Simulation summary

At the RPBE level, Ni solute at the bcc Mo Σ13 (510)[001] STGB (segregant areal density 1.32 nm^-2) (remark: the same calculation in r2SCAN missed its lab check) shows a ΔE_seg of the lowest-energy segregation site vs. the most stable bulk Mo site (negative = favourable) of -1.37 eV.